Simulation summary

| formula | case | method | remark | calculated mean P s-like gap-state energy above the VB edge [eV] | calculated lower edge of the P s gap level relative to the VBM [eV] | calculated P s in-gap band maximum above the valence-band maximum [eV] | filled fraction of the P s in-gap level [%] | P localization of the in-gap P-s level [%] |
|---|---|---|---|---|---|---|---|---|
| β-phase Ga₂O₃ (C2/m) at a doping level of 1.6×10²¹ cm⁻³ (P substituting for 4.17% of the Ga atoms) | periodic array of neutral dopants, site beside 4 O, at the undoped r2SCAN lattice, site symmetry m, no spin-orbit coupling | r2SCAN meta-GGA | not checked against measurements; another form is close in energy, and other methods may prefer it | 2.43 | 2.19 | 2.50 | 100 | 33 |